First-principles data

According to r²SCAN+rVV10, As$_2$K$_2$PtSe$_6$ (space group P-3) has a net magnetic moment μ of 0.00 μB/atom.